Task: estimate the ωB97X-D3(BJ) result for the reactant complex of the gas-phase abstraction ScCp2Cl + GeH3 → ScCp2 + GeH3Cl (multiplicity: doublet).
Answer: scissile Sc–Cl bond distance 2.43 Å, Mayer bond order of the Sc–Cl bond broken in the reaction 0.85, germanium–chlorine distance for the bond that the reaction forms 2.86 Å and Ge-Cl MBO (bond formed on reaction) 0.20

Task: estimate the ωB97X-D3(BJ) result for the ScCl3·CH3C(O)OH adduct preceding gas-phase protolysis to Sc(CH3C(O)O)Cl2 and HCl (in the singlet electronic state).
Answer: scissile Sc–Cl bond distance 2.36 Å, Mayer bond order of the Sc–Cl bond broken in the reaction 0.83, scissile H–O bond distance 1.00 Å, Mayer bond order of the H–O bond broken in the reaction 0.86, scandium–oxygen distance for the bond that the reaction forms 2.09 Å and Sc-O MBO (bond formed on reaction) 0.39

Task: estimate the ωB97X-D3(BJ) result for the gas-phase protolysis ScCp2Cl + CH3CH2OH → Sc(CH3CH2O)Cp2 + HCl.
Answer: length of the first reactant's scandium–chlorine bond undergoing reaction 2.37 Å, Mayer's bond order for the reacting scandium-chlorine bond in the first-listed reactant 1.00, Sc partial charge in the first reactant (Hirshfeld scheme) 0.44 e, bond distance d(H–O) (reactant 2, reacting bond) 0.96 Å and Mayer bond order (MBO) of the reactive H–O bond in the second reactant 0.98

Task: estimate the ωB97X-D3(BJ) result for the gas-phase protolysis ScCp2Cl + CH3OH → Sc(CH3O)Cp2 + HCl.
Answer: length of the first reactant's scandium–chlorine bond undergoing reaction 2.37 Å, Mayer's bond order for the reacting scandium-chlorine bond in the first-listed reactant 1.00, Sc partial charge in the first reactant (Hirshfeld scheme) 0.44 e, bond distance d(H–O) (reactant 2, reacting bond) 0.96 Å and Mayer bond order (MBO) of the reactive H–O bond in the second reactant 0.98

Q: What does ωB97X-D3(BJ) give for Sc(NH2)Cl2 + NH3 → Sc(NH2)2Cl + HCl (gas-phase protonolysis)?
A: The length of the first reactant's scandium–chlorine bond undergoing reaction is 2.30 Å, the Mayer's bond order for the reacting scandium-chlorine bond in the first-listed reactant is 1.01, the Sc partial charge in the first reactant (Hirshfeld scheme) is 0.72 e, the bond distance d(H–N) (reactant 2, reacting bond) is 1.01 Å and the Mayer bond order (MBO) of the reactive H–N bond in the second reactant is 1.00.